We ran LAK with a full core hole on r2SCAN geometries on an O atom (neighbours Ga at 1.91 Å (which has 4 O), Ga at 2.12 Å (4 O), In at 2.15 Å (5 O), In at 2.57 Å (6 O); 2.4 Å from the defect) at an O vacancy (charge 0; the missing O was bonded to 2 In and 2 Ga; nearest metals In at 1.9 Å, Ga at 1.9 Å, Ga at 2.4 Å, In at 2.4 Å and In at 3.6 Å) in amorphous multicomponent oxide with In, Ga and Zn cations in a mole ratio of 2:3:1 (broadening of 1 eV, energy axis shifted so the ZnO peak matches experiment) (remark: not checked against measurements; a learned potential made the glass) and found that its O K-edge XAS peak cross-section (1st of 3 peaks) is 1.22 Mb, its O K-edge XANES peak height (absolute cross section, 2nd of 3 peaks) is 0.86 Mb and its oxygen K-edge X-ray absorption cross section at peak 3 of 3 is 0.67 Mb.
We ran LAK with a full core hole on r2SCAN geometries on an O atom (of a hydroxyl; neighbours Ga at 1.94 Å (which has 5 O), In at 2.29 Å (6 O), In at 2.62 Å (6 O); H at 0.972 Å; 0.97 Å from the defect) at interstitial H (charge +1; as a hydroxyl; nearest metals Ga at 2.5 Å, In at 2.7 Å, Ga at 2.9 Å, In at 3.1 Å and Zn at 3.1 Å) in InGaZnO₄ (amorphous, quench rate = 3 K/ps) (broadening of 1 eV, energy axis shifted so the ZnO peak matches experiment) (remark: not checked against measurements; a learned potential made the glass) and found that its O K-edge XAS peak cross-section (1st of 2 peaks) is 1.50 Mb and its O K-edge XANES peak height (absolute cross section, 2nd of 2 peaks) is 1.16 Mb.
We ran r2SCAN with a full core hole on an O atom (neighbours Zn at 2.08 Å (which has 4 O), In at 2.15 Å (6 O), In at 2.18 Å (6 O), In at 2.23 Å (6 O); 2.7 Å from the defect) at an O vacancy (charge +2; the missing O was bonded to 1 Ga and 3 Zn; nearest metals Zn at 2.4 Å, Zn at 2.5 Å, Zn at 2.6 Å, Ga at 2.7 Å and In at 3.1 Å) in amorphous multicomponent oxide with In, Ga and Zn cations in a mole ratio of 3:2:1 (broadening of 1 eV, energy axis shifted so the ZnO peak matches experiment) (remark: not checked against measurements; a learned potential made the glass) and found that its O K-edge XAS peak cross-section (1st of 3 peaks) is 1.23 Mb, its O K-edge XANES peak height (absolute cross section, 2nd of 3 peaks) is 0.64 Mb and its oxygen K-edge X-ray absorption cross section at peak 3 of 3 is 0.67 Mb.
We ran r2SCAN with a full core hole on an O atom (neighbours Ga at 1.79 Å (which has 4 O), Ga at 1.84 Å (4 O), Ga at 1.93 Å (5 O); 2.23 Å from the defect) at an O vacancy (charge +2; the missing O was bonded to 3 Ga; nearest metals Ga at 2.4 Å, Ga at 2.7 Å, Ga at 2.9 Å, Ga at 3.3 Å and Ga at 3.5 Å) in amorphous In-Ga-Zn oxide (In:Ga:Zn = 1:4:1) (1 eV broadening, energy scale calibrated to ZnO's measured peak) (remark: not checked against measurements; a learned potential made the glass) and found that its O K-edge XAS peak cross-section (1st of 3 peaks) is 1.35 Mb, its O K-edge XANES peak height (absolute cross section, 2nd of 3 peaks) is 1.09 Mb and its oxygen K-edge X-ray absorption cross section at peak 3 of 3 is 0.54 Mb.
We ran r2SCAN with half a core hole on an O atom (neighbours Zn at 1.92 Å (which has 3 O), Zn at 1.96 Å (4 O), Zn at 2.03 Å (4 O), Zn at 2.06 Å (5 O); 2.75 Å from the defect) at an O vacancy (charge +2; the missing O was bonded to 1 In and 3 Zn; nearest metals In at 2.3 Å, Zn at 2.4 Å, Zn at 2.5 Å, Zn at 2.7 Å and Zn at 3.3 Å) in amorphous In-Zn oxide (In:Zn = 1:2) (1 eV broadening, energy scale calibrated to ZnO's measured peak) (remark: not checked against measurements; a learned potential made the glass) and found that its O K-edge XAS peak cross-section (1st of 3 peaks) is 1.07 Mb, its O K-edge XANES peak height (absolute cross section, 2nd of 3 peaks) is 1.07 Mb and its oxygen K-edge X-ray absorption cross section at peak 3 of 3 is 0.73 Mb.
We ran r2SCAN with half a core hole on an O atom (neighbours Zn at 1.96 Å (which has 4 O), In at 2.11 Å (5 O), In at 2.19 Å (6 O), In at 2.22 Å (6 O)) in amorphous InZnO_x (In/Zn = 5/1) (quenched, defect-free, sample ID 3, 1 eV broadening applied, energy calibrant: measured ZnO peak) (remark: not checked against measurements; a learned potential made the glass) and found that its O K-edge XAS peak cross-section (1st of 3 peaks) is 1.19 Mb, its O K-edge XANES peak height (absolute cross section, 2nd of 3 peaks) is 0.94 Mb and its oxygen K-edge X-ray absorption cross section at peak 3 of 3 is 0.96 Mb.
We ran r2SCAN with half a core hole on an O atom (neighbours In at 2.11 Å (which has 5 O), In at 2.18 Å (5 O), In at 2.27 Å (6 O), In at 2.27 Å (6 O); 2.71 Å from the defect) at an O vacancy (charge 0; the missing O was bonded to 4 In; nearest metals In at 2.0 Å, In at 2.1 Å, In at 2.3 Å, In at 2.8 Å and In at 3.4 Å) in amorphous In₂O₃ (broadening of 1 eV, energy axis shifted so the ZnO peak matches experiment) (remark: not checked against measurements; a learned potential made the glass; the structure isn't a minimum in HSE06; it may ionize in a larger cell) and found that its O K-edge XAS peak cross-section (1st of 2 peaks) is 1.28 Mb and its O K-edge XANES peak height (absolute cross section, 2nd of 2 peaks) is 0.86 Mb.
We ran LAK with a full core hole on r2SCAN geometries on an O atom (neighbours Ga at 1.88 Å (which has 4 O), In at 2.06 Å (4 O), In at 2.23 Å (6 O); 1.68 Å from the defect) at an O vacancy (charge +2; the missing O was bonded to 1 In, 1 Ga and 1 Zn; nearest metals Ga at 1.9 Å, Zn at 2.0 Å, In at 2.6 Å, Ga at 3.3 Å and Ga at 3.3 Å) in amorphous In-Ga-Zn oxide (In:Ga:Zn = 2:1:2) (1 eV broadening, energy scale calibrated to ZnO's measured peak) (remark: not checked against measurements; a learned potential made the glass; includes a lasting rearrangement of the glass) and found that its O K-edge XAS peak cross-section (1st of 2 peaks) is 1.00 Mb and its O K-edge XANES peak height (absolute cross section, 2nd of 2 peaks) is 0.59 Mb.
We ran r2SCAN with a full core hole on an O atom (of a hydroxyl; neighbours Ga at 1.98 Å (which has 5 O), Zn at 1.98 Å (4 O), Zn at 2.00 Å (4 O); H at 1.019 Å; 1.02 Å from the defect) at interstitial H (charge +1; as a hydroxyl; nearest metals Zn at 2.3 Å, Ga at 2.3 Å, Zn at 2.4 Å, Ga at 2.6 Å and Ga at 2.6 Å) in amorphous GaZnO_x (Ga/Zn = 1/1) (broadening of 1 eV, energy axis shifted so the ZnO peak matches experiment) (remark: not checked against measurements; a learned potential made the glass) and found that its O K-edge peak absorption cross section (single peak) is 1.78 Mb.
When an O atom (neighbours In at 2.00 Å (which has 4 O), In at 2.12 Å (6 O), In at 2.16 Å (6 O); 2.0 Å from the defect) at an O vacancy (charge +2; the missing O was bonded to 3 In and 1 Zn; nearest metals In at 2.0 Å, Zn at 2.4 Å, In at 2.5 Å, In at 2.6 Å and Zn at 3.2 Å) in amorphous InZnO_x (In/Zn = 2/1) (broadening of 1 eV, energy axis shifted so the ZnO peak matches experiment) is calculated with r2SCAN with a full core hole (remark: not checked against measurements; a learned potential made the glass), the O K-edge XAS peak cross-section (1st of 3 peaks) is 1.02 Mb, the O K-edge XANES peak height (absolute cross section, 2nd of 3 peaks) is 0.59 Mb and the oxygen K-edge X-ray absorption cross section at peak 3 of 3 is 0.58 Mb.
We ran r2SCAN with half a core hole on the mean spectrum of 8 random O atoms in amorphous multicomponent oxide with In, Ga and Zn cations in a mole ratio of 3:1:1 (quenched, defect-free, sample ID 7, 1 eV broadening applied, energy calibrant: measured ZnO peak) (remark: not checked against measurements; a learned potential made the glass) and found that its O K-edge peak absorption cross section (single peak) is 0.96 Mb.
When an O atom (neighbours Zn at 1.89 Å (which has 4 O), Zn at 1.93 Å (4 O), Zn at 2.09 Å (4 O), In at 2.11 Å (5 O)) in amorphous InZnO_x (In/Zn = 1/3) (quenched, defect-free, sample ID 6, 1 eV broadening applied, energy calibrant: measured ZnO peak) is calculated with LAK with a full core hole on r2SCAN geometries (remark: not checked against measurements; a learned potential made the glass), the O K-edge XAS peak cross-section (1st of 4 peaks) is 0.90 Mb, the O K-edge XANES peak height (absolute cross section, 2nd of 4 peaks) is 0.75 Mb, the oxygen K-edge X-ray absorption cross section at peak 3 of 4 is 0.80 Mb and the maximum cross-section of the 4th of 4 peaks in the O K-edge absorption spectrum is 0.50 Mb.